Simulation summary

Pd₈CuIn₂ intermetallic in No. 12 / r²SCAN / electrons per atom (filled shells, In 5p) 1.9 / band centre from the Fermi level (filled shells, In 5p) -3.80 eV
bismuth rhodium selenide BiRhSe in No. 198 / GW (G0W0 from r2SCAN) / quasiparticle weight at valence top 0.76 / quasiparticle weight at conduction bottom 0.74
Sc₆PtAs₂Se₃ in No. 12 / r²SCAN / electrons per atom (filled shells, Sc 3d) 1.8 / band centre from the Fermi level (filled shells, Sc 3d) -2.97 eV / electrons per atom (filled shells, Pt 5d) 9.0 / band centre from the Fermi level (filled shells, Pt 5d) -3.79 eV / electrons per atom (filled shells, As 4s) 1.6 / band centre from the Fermi level (filled shells, As 4s) -11.46 eV
Mg₂PtZn₃ intermetallic in No. 166 / r²SCAN / permittivity at 633 nm (ε1) -12 / permittivity at 633 nm (ε2) 22
Na₄ScIn₃Si₈O₂₄ in No. 5 / r²SCAN / nearest neighbours (Si–O) 1.59 Å / nearest neighbours (Sc–O) 2.01 Å / nearest neighbours (In–O) 2.08 Å / nearest neighbours (Na–O) 2.36 Å
PtAg₃ intermetallic in No. 221 / r²SCAN / states at the Fermi level per eV per atom of its element (Pt 5d) 0.23 / states at the Fermi level per eV per atom of its element (Ag 4d) 0.063
Sc₂Cu₄Zn₃ intermetallic in No. 12 / r²SCAN / unscreened plasma energy of free electrons 4.49 eV / least unscreened plasma energy over polarisations 4.07 eV / lowest plasmon 13.37 eV / plasmonic quality −ε1/ε2 at 633 nm 0.69 / sunlight absorbed by an opaque piece 38 % / daylight through a 10 nm film 38 %
Ca₂Pt₄AuGa₃ intermetallic in No. 115 / r²SCAN / electrons per atom (filled shells, Ga 4p) 2.3 / band centre from the Fermi level (filled shells, Ga 4p) -3.62 eV
vanadium cobalt iridium silicide V₂CoIrSi₂ in No. 6 / HSE / calculated least direct gap 1.22 eV / calculated band gap with spin-orbit coupling 1.12 eV / calculated least direct gap with spin-orbit coupling 1.16 eV
lanthanum nickel carbide LaNiC in No. 2 / r²SCAN / colour CIELAB (L*) 73 / colour CIELAB (a*) -1 / colour CIELAB (b*) 4 / colour CIELAB (C*) 4
C₁₀H₁₃ClN₄O₅S₂ in No. 2 / HSE / calculated least direct gap 4.31 eV / calculated band gap with spin-orbit coupling 4.30 eV
Sr2AuGaP in P21/m / r2SCAN+rVV10 / absorption of a small sphere in water (400 to 700 nm) 15 μm²/μm³ / absorption of a small sphere in water (700 to 1350 nm) 8.3 μm²/μm³